Relaxed structures from a DFT study of an O vacancy near the interface of HfO2 on In-terminated InP(001)

They can include metastable forms and reference structures, such as a clean host or a free molecule. Learned potentials proposed many of the starting structures, and made any amorphous part.

A periodic cell (H2Hf40In48O90P40, charge -2), relaxed in r2SCAN:
220
Lattice="11.8136 0 0 0 11.8136 0 -0.8021 0.7051 27.9106" pbc="T T T"
O 1.327 1.597 0.243
In 9.154 5.58 0.152
In 11.679 8.825 0.245
In 5.271 9.27 0.25
H 9.782 10.518 0.518
In 8.833 0.205 0.625
In 11.579 3.159 0.723
In 2.733 0.137 1.152
P 7.162 4.524 1.484
P 1.362 4.878 1.638
P 10.04 7.488 1.619
P 4.016 7.562 1.629
P 6.965 10.573 1.689
P 4.313 1.94 1.818
P 1.048 10.366 1.983
P 10.054 1.775 2.151
In 5.668 6.095 2.981
In 8.495 9.043 3.062
In 2.674 3.375 3.214
In 11.578 6.118 3.184
In 5.638 0.236 3.268
In 8.441 3.273 3.348
In 2.675 8.946 3.332
In 11.519 0.178 3.45
P 7.075 7.555 4.575
P 1.282 1.751 4.681
P 4.231 4.747 4.664
P 10.043 4.721 4.692
P 9.955 10.447 4.689
P 4.126 10.557 4.695
P 7.067 1.694 4.775
P 1.153 7.552 4.775
In 11.528 3.192 6.13
In 5.634 9.049 6.116
In 2.679 0.239 6.196
In 8.576 0.186 6.19
In 5.596 3.215 6.196
In 2.706 6.128 6.201
In 8.558 6.168 6.166
In 11.491 9.07 6.207
P 10.073 1.693 7.599
P 1.187 4.656 7.62
P 7.109 4.666 7.643
P 4.154 7.633 7.645
P 7.098 10.51 7.621
P 1.166 10.584 7.633
P 4.133 1.733 7.653
P 10.027 7.604 7.669
In 11.523 0.246 9.148
In 2.652 3.215 9.132
In 8.598 3.161 9.099
In 5.616 6.134 9.13
In 11.532 6.131 9.132
In 2.632 9.089 9.123
In 5.636 12.032 9.059
In 8.584 9.088 9.164
P 7.119 1.65 10.541
P 4.141 10.601 10.527
P 1.18 1.759 10.601
P 10.061 4.633 10.565
P 4.102 4.7 10.598
P 1.161 7.628 10.609
P 7.101 7.593 10.59
P 10.086 10.552 10.607
In 5.617 3.156 11.952
In 5.612 9.119 11.993
In 2.697 12.098 12.013
In -0.235 3.275 12.134
In 2.566 6.132 12.149
In 8.587 6.094 12.077
In 8.583 11.989 12.07
In 11.451 9.01 12.191
P 7.097 4.52 13.439
P 4.22 1.688 13.547
P 9.984 1.772 13.467
P 4.133 7.726 13.497
P 7.08 10.503 13.539
P 1.308 10.589 13.473
P 10.051 7.434 13.613
P 1.025 4.829 13.717
In 2.874 3.473 14.696
In 5.641 6.104 14.724
In 11.343 11.908 14.686
In 8.437 8.854 14.954
In 2.958 9.39 15.025
In 5.806 12.111 15.024
In 8.478 3.062 15.164
O 10.177 10.218 15.177
O 4.01 5.097 15.622
In 10.91 5.855 15.707
O 7.089 7.132 15.887
O 7.19 1.439 16.01
O 4.45 10.638 15.997
H 2.101 8.861 16.426
O 2.495 3.076 16.755
O -0.476 7.919 16.783
O -0.226 11.852 16.766
Hf 10.688 9.845 17.041
O 8.581 9.05 17.146
O 0.957 5.647 17.226
Hf 3.07 5.109 17.42
O 5.009 1.146 17.674
O 6.952 3.604 17.789
Hf 8.866 4.054 17.847
O 6.769 11.206 17.84
O 2.975 7.116 17.86
Hf 7.155 7.379 17.861
Hf 4.789 10.852 17.933
O 9.07 2.04 18.043
O -0.072 2.815 17.985
O 10.17 5.732 18.048
Hf 7.059 1.483 18.157
Hf 3.333 2.021 18.234
Hf 0.924 7.542 18.208
O 5.771 8.776 18.244
O 0.598 9.568 18.313
O 9.734 11.111 18.341
Hf 10.905 1.062 18.397
O 4.344 3.846 18.36
O 5.446 6.295 18.403
O 2.881 11.77 18.418
Hf 0.036 4.543 18.837
O 7.793 5.579 18.983
Hf 8.091 10.15 19.025
O 2.028 4.767 19.236
Hf 4.221 7.662 19.409
O 8.47 7.967 19.393
Hf 5.927 4.533 19.475
O 3.967 9.773 19.54
O 0.424 11.89 19.641
O 9.886 4.077 19.655
Hf 1.846 10.422 19.67
O 6.238 2.555 19.892
O -0.23 6.855 19.908
O 7.701 12.236 19.933
Hf 9.477 6.311 20.019
O 2.115 8.182 19.957
O 3.048 2.436 20.171
O 4.114 5.577 20.541
O 10.376 1.468 20.565
O 6.775 9.781 20.637
O 9.488 10.093 20.625
O 4.981 12.085 20.714
O 0.277 4.055 20.833
Hf 2.291 4.273 21.18
Hf 10.931 11.448 21.269
Hf 6.748 1.372 21.417
O 4.821 7.976 21.388
O 0.52 9.872 21.358
Hf 4.949 10.193 21.439
Hf 10.214 3.26 21.504
O 6.46 4.968 21.518
O 2.806 11.066 21.507
Hf 0.954 7.768 21.703
Hf 3.364 1.23 21.77
O 9.27 5.187 21.758
O 8.213 2.711 22.087
Hf 8.189 9.87 22.122
O 1.951 2.65 22.338
Hf 4.985 6.121 22.338
O 1.807 5.966 22.374
O 8.194 7.945 22.502
O 4.976 2.084 22.556
O 6.697 11.366 22.633
O 0.417 12.241 22.636
O -0.498 7.692 22.945
O 9.638 11.214 22.85
O 2.268 8.727 22.996
O 3.889 4.519 23.113
Hf 7.832 4.592 23.168
O -0.627 3.388 23.307
Hf 1.612 10.657 23.265
O 4.582 10.167 23.428
O 2.725 0.732 23.772
Hf 0.747 2.034 23.928
O 6.505 6.06 23.868
O 4.018 6.793 24.137
O 9.073 5.921 24.323
O 8.043 9.813 24.265
O -0.082 9.995 24.297
Hf 4.582 2.978 24.408
O 6.523 3.26 24.353
Hf 2.212 5.648 24.407
Hf 8.04 7.72 24.486
O 8.927 3.408 24.612
Hf 6.238 10.829 24.621
O 2.146 3.568 24.7
O 10.82 0.902 24.76
O 0.172 5.877 24.808
O 5.988 8.48 24.78
Hf 3.702 8.79 24.792
Hf 9.868 10.777 24.812
Hf -0.128 8.015 24.908
O 5.235 0.873 24.957
Hf 10.424 4.629 25.147
O 2.422 10.349 25.138
O 1.947 7.577 25.291
O 7.935 11.973 25.324
O 9.787 8.54 25.403
Hf 7.769 2.105 25.602
Hf 5.481 6.54 25.715
Hf 3.397 12.066 25.775
O 1.412 1.203 25.919
O -0.103 3.218 25.924
O 4.951 4.618 25.971
O 4.8 10.405 26.101
O 3.706 2.361 26.379
O 7.334 6.871 26.39
Hf -0.631 1.177 26.656
Hf 1.844 3.251 26.69
O 2.226 5.206 26.694
O 4.161 7.758 26.654
O 10.661 11.048 26.744
O 9.366 1.954 26.963
O 9.804 5.037 27.118
O 0.202 8.202 27.07
O 6.74 2.268 27.313
In 1.995 7.155 27.511
In 5.123 3.482 27.805
O 3.13 11.59 27.751

A periodic cell (H2Hf40In48O90P40, charge +2), relaxed in r2SCAN:
220
Lattice="11.8136 0 0 0 11.8136 0 -0.8021 0.7051 27.9106" pbc="T T T"
O 1.311 1.666 0.161
In 9.191 5.625 0.172
In 11.589 8.969 0.277
In 5.27 9.289 0.272
H 9.747 10.528 0.412
In 8.797 0.215 0.624
In 11.529 3.145 0.701
In 2.727 0.178 1.127
P 7.168 4.559 1.456
P 10.03 7.532 1.644
P 3.991 7.588 1.63
P 1.267 4.876 1.69
P 6.947 10.592 1.712
P 4.306 1.978 1.793
P 1.039 10.43 1.989
P 10.016 1.781 2.151
In 5.651 6.116 2.975
In 8.463 9.062 3.102
In 2.675 3.388 3.225
In 5.607 0.267 3.281
In 8.411 3.29 3.349
In 11.527 6.162 3.25
In 2.647 8.973 3.337
In 11.495 0.209 3.472
P 7.041 7.564 4.599
P 1.258 1.78 4.696
P 10.002 4.722 4.732
P 4.216 4.772 4.669
P 9.937 10.468 4.707
P 4.099 10.576 4.714
P 7.04 1.717 4.792
P 1.136 7.587 4.803
In 5.602 9.061 6.139
In 8.543 0.192 6.2
In 2.647 0.258 6.214
In 5.559 3.228 6.207
In 11.497 3.188 6.163
In 2.686 6.143 6.208
In 8.509 6.173 6.198
In 11.46 9.09 6.23
P 10.045 1.669 7.644
P 1.17 4.663 7.632
P 4.102 1.751 7.683
P 7.054 4.672 7.69
P 4.126 7.636 7.683
P 9.997 7.612 7.689
P 7.078 10.513 7.652
P 1.133 10.6 7.667
In 8.549 3.143 9.104
In 11.504 6.126 9.116
In 2.608 9.11 9.133
In 5.607 12.041 9.062
In 2.606 3.217 9.152
In 5.566 6.135 9.178
In 8.554 9.077 9.186
In 11.484 12.035 9.203
P 4.114 10.62 10.544
P 7.082 1.644 10.585
P 1.135 1.767 10.647
P 10.051 4.604 10.561
P 1.123 7.625 10.61
P 7.086 7.574 10.636
P 4.037 4.695 10.677
P 10.054 10.505 10.701
In 5.548 3.114 11.987
In 8.577 6.023 12.045
In 5.591 9.138 11.977
In 2.656 12.096 12.021
In 8.536 11.981 12.107
In -0.287 3.268 12.154
In 2.544 6.212 12.169
In -0.338 8.968 12.237
P 7.046 4.529 13.461
P 4.125 7.762 13.499
P 1.3 10.561 13.485
P 4.131 1.696 13.611
P 9.99 1.738 13.551
P 9.948 7.403 13.643
P 7.032 10.499 13.574
P 1 4.831 13.745
In 5.679 6.212 14.712
In 11.313 11.794 14.706
In 2.897 3.558 14.768
In 8.261 2.916 14.98
In 8.35 8.864 15.016
In 5.701 12.068 15.041
In 2.925 9.365 15.067
O 10.144 10.111 15.216
In 11.084 6.013 15.502
O 4.133 5.118 15.61
O 7.098 7.199 15.897
O 7.187 1.395 15.951
O 9.546 4.497 16.05
O 4.41 10.606 16.054
H 1.982 8.726 16.345
O 2.609 3.325 16.833
O 11.191 7.774 16.829
O -0.242 11.713 16.768
Hf 10.674 9.757 17.089
O 8.557 8.996 17.214
O 0.388 5.528 17.291
Hf 3.546 5.131 17.532
O 6.993 3.481 17.607
O 4.988 1.128 17.72
Hf 8.856 4.081 17.836
O 6.772 11.168 17.847
O 9.156 2.003 17.855
O 2.883 7.065 17.865
Hf 7.205 7.359 17.908
Hf 4.769 10.863 17.989
Hf 7.091 1.44 18.134
Hf 3.208 1.977 18.248
O 0.677 2.241 18.197
O 5.338 6.172 18.261
Hf 0.825 7.375 18.295
O 5.761 8.678 18.343
O 0.614 9.409 18.281
Hf 10.928 0.963 18.381
O 9.765 11.019 18.412
O 2.846 11.734 18.437
O 4.482 3.691 18.508
Hf 0.392 4.094 18.72
O 7.806 5.559 18.793
Hf 8.081 10.111 19.067
O 2.147 4.922 19.177
O 10.244 4.051 19.262
Hf 4.181 7.64 19.42
Hf 6.058 4.533 19.482
O 8.408 7.989 19.498
O 3.93 9.74 19.542
O 0.357 11.714 19.626
Hf 1.816 10.332 19.666
O 6.479 2.583 19.855
O -0.353 7.028 19.941
O 2.108 8.1 20.024
O 7.766 12.189 19.968
O 3.014 2.423 20.158
O 10.438 1.494 20.496
O 4.206 5.616 20.525
O 6.76 9.812 20.673
O 9.553 9.951 20.714
O 5.007 12.098 20.69
O 0.433 4.023 20.755
Hf 9.604 7.136 21.019
Hf 2.418 4.34 21.198
Hf 10.304 3.369 21.33
Hf 10.944 11.464 21.285
Hf 6.804 1.395 21.424
O 4.788 8.005 21.392
O 0.574 9.865 21.392
O 6.521 4.992 21.493
Hf 4.921 10.19 21.464
O 2.839 11.014 21.514
O 9.32 5.219 21.591
Hf 0.915 7.738 21.691
Hf 3.397 1.227 21.756
O 8.301 2.758 22.029
Hf 8.159 10.005 22.139
O 2.062 2.715 22.357
O 1.819 5.966 22.372
Hf 5.055 6.17 22.357
O 10.933 7.665 22.447
O 8.26 7.979 22.395
O 5.011 2.131 22.499
O 0.452 12.269 22.603
O 6.63 11.399 22.663
O 9.537 11.41 22.791
O -0.619 3.421 23.137
O 3.957 4.585 23.075
Hf 7.886 4.562 23.137
O 1.846 8.57 23.324
Hf 1.63 10.678 23.252
O 4.518 10.078 23.45
O 2.743 0.714 23.729
O 6.57 6.084 23.829
Hf 0.754 2.125 23.858
O 9.137 5.955 24.139
O 4.056 6.88 24.159
O 8.099 9.839 24.213
O -0.155 10.088 24.174
O 6.587 3.253 24.307
Hf 4.624 3.016 24.383
Hf 2.261 5.742 24.466
Hf 8.145 7.742 24.498
O 8.995 3.506 24.648
Hf 6.235 10.846 24.638
O 10.788 0.98 24.697
O 2.188 3.67 24.664
O 0.197 6.127 24.692
O 6.119 8.52 24.777
Hf 9.862 10.886 24.756
O 5.209 0.872 24.91
Hf 0.103 8.224 25.023
Hf 3.734 8.814 24.988
Hf 10.471 4.772 25.133
O 2.373 10.358 25.167
O 9.896 8.508 25.289
O 7.926 12.001 25.32
Hf 7.848 2.151 25.606
O 2.081 7.576 25.606
Hf 5.586 6.571 25.709
O 1.414 1.25 25.845
O -0.071 3.278 25.764
Hf 3.384 12.099 25.757
O 4.97 4.647 25.913
O 4.786 10.428 26.1
O 3.722 2.394 26.333
O 7.485 6.844 26.314
Hf -0.611 1.235 26.588
Hf 1.858 3.272 26.643
O 2.162 5.223 26.718
O 4.427 7.828 26.715
O 10.674 11.107 26.668
O 9.411 2.027 26.976
O 9.883 5.13 27.074
O 0.175 8.371 27.064
O 6.755 2.295 27.269
In 1.791 7.074 27.735
O 3.133 11.629 27.734
In 5.138 3.517 27.778

A periodic cell (H2Hf40In48O90P40, charge +2), relaxed in r2SCAN:
220
Lattice="11.8136 0 0 0 11.8136 0 -0.8021 0.7051 27.9106" pbc="T T T"
O 1.312 1.641 0.19
In 9.193 5.614 0.174
In 5.26 9.231 0.236
In 11.555 8.966 0.291
H 9.718 10.515 0.388
In 8.759 0.19 0.644
In 11.474 3.104 0.659
In 2.728 0.15 1.132
P 7.171 4.553 1.478
P 3.966 7.565 1.642
P 1.232 4.83 1.667
P 10.019 7.511 1.661
P 6.922 10.541 1.706
P 4.3 1.954 1.805
P 1.032 10.407 1.996
P 9.996 1.749 2.162
In 5.627 6.09 2.986
In 8.443 9.03 3.111
In 2.648 3.359 3.214
In 11.521 6.126 3.246
In 5.595 0.225 3.278
In 2.628 8.941 3.349
In 8.398 3.261 3.363
In 11.482 0.181 3.476
P 7.025 7.531 4.609
P 1.246 1.749 4.7
P 4.193 4.732 4.669
P 9.996 4.691 4.735
P 9.925 10.434 4.71
P 4.087 10.541 4.72
P 7.025 1.673 4.792
P 1.124 7.546 4.809
In 5.589 9.025 6.146
In 2.632 0.222 6.214
In 5.534 3.178 6.2
In 11.483 3.154 6.165
In 2.676 6.104 6.215
In 8.502 6.139 6.199
In 11.445 9.049 6.229
In 8.53 11.967 6.205
P 10.038 1.628 7.646
P 1.151 4.628 7.637
P 4.082 1.708 7.692
P 7.051 4.612 7.668
P 4.121 7.593 7.69
P 9.988 7.575 7.697
P 7.069 10.471 7.661
P 1.122 10.556 7.665
In 8.543 3.102 9.103
In 11.497 6.094 9.129
In 2.594 9.065 9.132
In 5.593 11.995 9.065
In 2.569 3.167 9.153
In 5.574 6.071 9.153
In 8.548 9.039 9.198
In 11.474 11.987 9.202
P 4.104 10.567 10.546
P 7.084 1.594 10.581
P 10.044 4.561 10.567
P 4.022 4.652 10.642
P 7.11 7.48 10.622
P 1.115 7.592 10.626
P 1.099 1.721 10.662
P 10.05 10.468 10.717
In 5.536 3.081 11.936
In 5.586 9.029 11.917
In 2.638 12.052 12.012
In 8.615 5.981 12.089
In 8.545 11.955 12.126
In -0.335 3.215 12.182
In 2.552 6.157 12.152
In -0.343 8.937 12.263
P 7.011 4.495 13.443
P 4.123 7.712 13.487
P 7.073 10.33 13.493
P 1.266 10.565 13.513
P 4.149 1.64 13.576
P 9.896 1.762 13.641
P 1.043 4.755 13.716
P 10.017 7.331 13.715
In 5.65 6.157 14.744
In 11.274 11.817 14.736
In 2.925 3.491 14.78
In 5.599 11.791 14.873
In 7.869 2.668 14.957
In 2.859 9.272 15.048
In 8.398 8.796 15.058
O 10.161 10.095 15.258
O 4.049 5.14 15.635
In -0.416 6.094 15.559
O 7.139 0.948 15.847
O 7.098 7.134 15.918
O 4.333 10.505 16.079
H 1.832 8.467 16.172
O 2.62 3.208 16.811
O -0.227 11.75 16.793
O 7.264 3.307 16.871
O 10.372 4.758 16.867
O 11.244 7.779 16.938
O 1.04 5.692 17.145
Hf 10.716 9.775 17.126
O 8.584 8.952 17.243
Hf 3.324 5.207 17.517
O 5.049 1.143 17.721
Hf 8.867 4.022 17.848
O 9.185 1.945 17.876
O 3.01 7.218 17.918
Hf 7.188 7.299 17.926
O 6.786 11.118 17.86
Hf 7.153 1.353 17.969
Hf 4.782 10.88 17.983
O 0.424 2.525 18.178
Hf 3.324 2.037 18.26
Hf 0.966 7.5 18.312
O 0.718 9.517 18.26
Hf 10.959 1.012 18.403
O 4.489 3.805 18.421
O 5.324 6.251 18.37
O 5.836 8.713 18.375
O 9.78 10.999 18.439
O 2.888 11.803 18.449
Hf 0.133 4.368 18.627
O 7.626 5.382 18.694
Hf 8.091 10.047 19.06
O 2.056 4.896 19.185
O 10.047 4.043 19.432
Hf 4.255 7.71 19.474
O 8.41 7.863 19.52
O 6.654 2.72 19.597
Hf 5.902 4.638 19.609
O 3.989 9.812 19.567
Hf 1.869 10.423 19.694
O 0.418 11.811 19.657
O -0.276 6.981 19.899
O 7.751 12.201 19.911
O 2.154 8.188 20.053
O 3.079 2.524 20.171
O 10.414 1.487 20.544
O 4.151 5.646 20.584
O 0.311 4.108 20.709
O 6.776 9.813 20.677
O 9.556 9.92 20.713
O 5.014 12.195 20.658
Hf 9.646 7.139 21.062
Hf 2.267 4.354 21.156
Hf 6.798 1.468 21.275
Hf 10.954 11.468 21.286
Hf 10.252 3.359 21.373
O 0.601 9.909 21.39
O 4.795 8.062 21.467
Hf 4.959 10.281 21.478
O 2.871 11.099 21.528
O 6.453 5.015 21.574
O 9.292 5.265 21.682
Hf 0.983 7.779 21.708
Hf 3.409 1.318 21.777
O 8.239 2.797 22.025
Hf 8.166 10.028 22.142
O 1.977 2.732 22.319
O 1.833 6 22.393
Hf 4.995 6.211 22.43
O 8.302 8.001 22.419
O 5.03 2.224 22.483
O 10.998 7.692 22.455
O 6.642 11.468 22.613
O 0.436 12.287 22.622
O 9.565 11.395 22.795
O -0.612 3.483 23.192
O 3.941 4.628 23.202
Hf 7.854 4.602 23.185
O 1.937 8.635 23.297
Hf 1.643 10.73 23.258
O 4.537 10.16 23.451
O 2.744 0.792 23.743
Hf 0.74 2.142 23.885
O 6.546 6.133 23.873
O 9.103 5.985 24.214
O 4.038 6.912 24.218
O 8.067 9.877 24.211
O -0.129 10.094 24.189
Hf 4.637 3.059 24.422
O 6.586 3.313 24.381
Hf 2.264 5.74 24.5
Hf 8.107 7.781 24.517
O 8.999 3.502 24.622
Hf 6.23 10.921 24.618
O 10.797 0.987 24.715
O 2.149 3.66 24.685
O 0.192 6.138 24.697
O 6.086 8.547 24.773
Hf 9.864 10.88 24.765
O 5.216 0.928 24.901
Hf 0.079 8.227 25.029
Hf 3.733 8.866 24.968
Hf 10.481 4.766 25.1
O 2.388 10.415 25.164
O 9.874 8.574 25.279
O 7.941 12.037 25.314
Hf 7.864 2.176 25.631
O 2.061 7.62 25.607
O -0.089 3.288 25.825
Hf 5.566 6.623 25.76
Hf 3.396 12.139 25.774
O 1.414 1.263 25.872
O 4.967 4.695 25.979
O 4.804 10.485 26.083
O 3.721 2.424 26.358
O 7.458 6.922 26.357
Hf -0.606 1.226 26.61
Hf 1.843 3.28 26.673
O 2.157 5.241 26.706
O 4.414 7.924 26.743
O 10.667 11.104 26.679
O 9.426 2.051 27
O 9.851 5.117 27.056
O 0.123 8.353 27.069
O 6.755 2.289 27.292
In 1.747 7.078 27.742
O 3.14 11.614 27.734
In 5.145 3.524 27.813

A periodic cell (H2Hf40In48O90P40, charge +1, net moment 1 μB), relaxed in r2SCAN:
220
Lattice="11.8136 0 0 0 11.8136 0 -0.8021 0.7051 27.9106" pbc="T T T"
In 9.219 5.601 0.12
O 1.31 1.617 0.193
In 5.287 9.225 0.248
In 11.55 9.007 0.354
H 9.842 10.512 0.549
In 8.827 0.205 0.639
In 11.518 3.127 0.638
In 2.746 0.148 1.129
P 7.199 4.553 1.46
P 1.261 4.829 1.696
P 10.024 7.484 1.654
P 4.013 7.561 1.658
P 6.972 10.55 1.68
P 4.319 1.954 1.798
P 1.068 10.417 2.032
P 10.044 1.78 2.156
In 5.678 6.087 2.985
In 8.475 9.032 3.098
In 2.685 3.358 3.227
In 5.637 0.232 3.256
In 8.428 3.278 3.348
In 11.534 6.131 3.251
In 2.671 8.941 3.358
In 11.511 0.205 3.481
P 7.057 7.544 4.607
P 1.276 1.763 4.71
P 4.228 4.745 4.668
P 10.017 4.697 4.742
P 9.95 10.448 4.698
P 4.129 10.556 4.71
P 7.056 1.689 4.778
P 1.146 7.554 4.805
In 5.621 9.039 6.145
In 2.67 0.233 6.211
In 8.555 0.167 6.196
In 5.573 3.196 6.199
In 11.512 3.169 6.174
In 2.701 6.114 6.212
In 8.528 6.152 6.201
In 11.471 9.067 6.222
P 10.059 1.641 7.639
P 1.179 4.646 7.639
P 4.118 1.725 7.681
P 7.07 4.643 7.676
P 4.144 7.611 7.679
P 10.012 7.593 7.688
P 7.095 10.491 7.654
P 1.151 10.572 7.654
In 8.565 3.12 9.098
In 2.617 3.192 9.149
In 11.518 6.115 9.128
In 2.623 9.084 9.129
In 5.622 12.016 9.067
In 5.593 6.11 9.171
In 8.567 9.051 9.191
In 11.499 12.001 9.195
P 4.13 10.587 10.539
P 7.107 1.618 10.574
P 1.144 1.734 10.63
P 10.048 4.596 10.553
P 4.059 4.674 10.649
P 7.105 7.546 10.64
P 1.138 7.617 10.615
P 10.072 10.474 10.695
In 5.582 3.105 11.967
In 5.602 9.101 11.983
In 2.666 12.067 12.009
In -0.302 3.23 12.127
In 8.585 5.998 12.08
In 2.577 6.189 12.146
In 8.556 11.952 12.106
In -0.328 8.955 12.259
P 9.959 1.74 13.531
P 7.047 4.504 13.472
P 4.131 7.739 13.514
P 1.3 10.567 13.5
P 4.169 1.658 13.558
P 7.061 10.448 13.565
P 1.05 4.774 13.668
P 10.007 7.355 13.67
In 2.926 3.497 14.733
In 5.661 6.161 14.749
In 11.328 11.857 14.712
In 8.408 8.832 15.018
In 5.692 12.001 15.013
In 8.228 2.86 15.084
In 2.93 9.363 15.065
O 10.16 10.167 15.196
In -0.425 6.097 15.499
O 4.052 5.128 15.608
O 7.116 7.155 15.899
O 7.08 1.355 15.974
O 4.389 10.609 16.066
H 2.003 8.758 16.377
O 2.569 3.173 16.745
O -0.47 7.879 16.727
O -0.237 11.802 16.781
O 10.408 4.907 16.938
O 1.082 5.69 17.057
Hf 10.687 9.835 17.075
O 8.59 9.013 17.183
Hf 3.24 5.176 17.466
O 6.904 3.53 17.69
O 4.96 1.147 17.757
Hf 8.843 4.093 17.838
O 6.738 11.194 17.838
O 9.086 2.012 17.866
O 2.998 7.186 17.909
Hf 7.192 7.362 17.907
Hf 4.748 10.873 18.006
Hf 7.04 1.472 18.152
Hf 3.229 2.032 18.245
O 0.347 2.594 18.181
Hf 0.925 7.494 18.208
O 5.386 6.249 18.328
O 5.789 8.744 18.34
O 0.587 9.507 18.329
Hf 10.911 1.08 18.398
O 4.354 3.811 18.432
O 9.732 11.08 18.362
O 2.831 11.768 18.457
Hf 0.055 4.495 18.635
O 7.821 5.589 18.83
Hf 8.066 10.153 19.024
O 2.002 4.874 19.164
O 9.987 3.99 19.425
Hf 5.991 4.534 19.419
Hf 4.248 7.649 19.439
O -0.449 6.649 19.465
O 8.409 8.034 19.464
O 3.914 9.752 19.569
O 0.38 11.822 19.647
Hf 1.81 10.405 19.691
O 6.325 2.572 19.886
O 7.712 12.226 19.945
O 2.04 8.109 20.038
O 3.002 2.468 20.174
O 10.383 1.481 20.535
O 4.097 5.641 20.54
O 0.268 4.116 20.738
O 6.753 9.816 20.66
O 9.532 10.056 20.651
O 4.967 12.104 20.716
Hf 9.562 6.958 20.807
Hf 2.247 4.322 21.116
Hf 10.938 11.475 21.282
Hf 6.751 1.388 21.417
Hf 10.244 3.336 21.37
O 4.772 8.02 21.445
O 0.579 9.899 21.429
O 6.451 4.988 21.485
Hf 4.921 10.203 21.488
O 2.823 11.045 21.547
O 9.229 5.16 21.645
Hf 3.365 1.262 21.766
Hf 1.027 7.775 21.752
O 10.959 7.554 22.045
O 8.23 2.721 22.078
Hf 8.179 9.948 22.093
O 1.956 2.717 22.337
Hf 4.986 6.135 22.348
O 8.344 7.93 22.331
O 1.841 5.966 22.403
O 4.972 2.13 22.54
O 0.427 12.278 22.65
O 6.624 11.353 22.655
O 9.55 11.366 22.8
Hf 7.823 4.547 23.142
O -0.641 3.488 23.233
O 3.953 4.586 23.201
Hf 1.621 10.714 23.281
O 1.876 8.587 23.372
O 4.479 10.105 23.47
O 2.732 0.754 23.759
O 6.548 6.099 23.823
Hf 0.734 2.129 23.893
O 9.12 5.924 24.133
O 4.039 6.892 24.189
O 8.118 9.798 24.182
O -0.152 10.047 24.199
Hf 4.601 3.012 24.413
O 6.551 3.255 24.355
Hf 8.148 7.709 24.443
Hf 2.265 5.733 24.495
Hf 6.247 10.807 24.625
O 10.769 0.97 24.716
O 8.951 3.486 24.677
O 2.139 3.655 24.691
O 0.191 6.184 24.689
Hf 9.851 10.857 24.748
O 6.112 8.541 24.752
O 5.232 0.855 24.94
Hf 10.489 4.731 25.037
Hf 3.73 8.824 24.996
Hf 0.128 8.25 25.167
O 2.358 10.367 25.198
O 9.907 8.445 25.274
O 7.931 11.954 25.332
Hf 7.814 2.116 25.607
Hf 5.584 6.579 25.705
O 2.098 7.57 25.677
O -0.102 3.263 25.839
Hf 3.405 12.094 25.773
O 1.402 1.235 25.867
O 4.964 4.67 25.977
O 4.789 10.422 26.098
O 7.484 6.861 26.293
O 3.711 2.386 26.351
Hf -0.619 1.197 26.606
Hf 1.84 3.249 26.673
O 2.144 5.203 26.74
O 4.466 7.863 26.738
O 10.68 11.065 26.669
O 9.385 1.962 26.995
O 9.889 5.107 27.034
O 0.179 8.386 27.175
O 6.754 2.28 27.291
O 3.159 11.601 27.747
In 5.149 3.518 27.8
In 1.79 7.036 27.796
